{"formula": "Fr2Pd3Te4", "sg": "Fmmm, orthorhombic", "xc": "DFT-PBEsol", "remark": "without LO-TO splitting", "ω_max(Γ) [1/cm]": 217}
{"formula": "CGeHf6Si2Ta2", "sg": "C2, monoclinic", "xc": "DFT-HSE06", "heat of formation [eV/atom]": -0.53}
{"formula": "Cr3RhS6", "sg": "R-3, rhombohedral", "case": "substitutional Zn on the Cr site (ZnCr) (site 2 of 2), 1 out of 9", "xc": "PET-OMat-S (machine-learned potential)", "substitutional energy [eV]": 0.98}
{"formula": "α-SrSiO3", "sg": "C2/c", "case": "Nb substituting for Si (site 2 of 2), 1 in 6", "xc": "r²SCAN0", "theoretical E_LUMO − E_HOMO [eV]": 3.449, "total spin magnetic moment of the cell [Bohr magnetons]": 1, "maximum local spin moment [Bohr magnetons]": 0.464}